| Compound | System | Functional | Remark | Infrared band strength per cell for out-of-plane polarisation [km/mol] |
|---|---|---|---|---|
| Q³ α-cristobalite SiO₂(101) surface (4.9 SiOH nm⁻²) | band of the O-C stretch of CH2 bonded to C and O (mixed with the rock of CH3 bonded to C; the 2nd highest in wavenumber of 3 such; one mode per cell) at the reacting site after the step O-H* + Hf(OEt)4 → O-Hf(OEt)3* + EtOH, 1.6 nm² cell | r²SCAN+rVV10 | not checked against measurements; the product may have lower forms | 0.3 |